According to hybrid DFT (HSE06), the Cu_i-Lu_Hf associate in monoclinic HfO2 (in its lowest form at each charge) (remark: not checked against measurements) has a ΔE^f (q = +2, E_F = E_v, hydrostatic, ΔV/V_0 = -1.5%) of 221 meV, a ΔE^f (q = +2, E_F = E_v, hydrostatic, ΔV/V_0 = +1.5%) of -247 meV, a formation energy at -2% (001) biaxial strain relative to the unstrained crystal, charge state +2, Fermi level at the valence band maximum of 414 meV, a formation energy at +2% (001) biaxial strain relative to the unstrained crystal, charge state +2, Fermi level at the valence band maximum of -481 meV, a ΔE_f (q = +2, E_F = E_VBM) at -1% strain under uniaxial stress along [100] of 94 meV and a ΔE_f (q = +2, E_F = E_VBM) at +1% strain under uniaxial stress along [100] of -102 meV.
At the G0W0@ωB97X-D3(BJ)//ωB97X-D3(BJ) level, gaseous Y(NH2)(NMe2)2 (name: amidobis(dimethylamido)yttrium) (remark: not checked against measurements) shows an ionization energy of occupied level 13, counted from the highest, degenerate levels grouped of 22.5 eV, an ionization energy of occupied level 14, counted from the highest, degenerate levels grouped of 24.7 eV, an ionization energy of occupied level 15, counted from the highest, degenerate levels grouped of 26.5 eV and an ionization energy of occupied level 16, counted from the highest, degenerate levels grouped of 31.3 eV.
At the r²SCAN+rVV10//rev-vdW-DF2 level, CH3C(CH)C(CH2)CH3 adsorbed on RuAl(110) exposing both Al and Ru atoms (remark: the same calculation in rev-vdW-DF2 missed its lab check; the slab's lower magnetic state isn't used) shows an energy of formation from CH4(g) and H2(g) of 4.54 eV.
At the HSE06//r²SCAN+rVV10 level, S adsorbed on clean Ge(100)-p(2×2) with tilted dimers, 6.3 atoms/nm² (1.28 nm² cell) (remark: a rebuilt layer, which a real surface needn't reach; r2SCAN+rVV10 missed its lab check on level shifts) shows a vacuum level offset between the modified and unmodified surfaces (modified minus unmodified), referenced to the bulk-like region of the slab of 0.88 eV.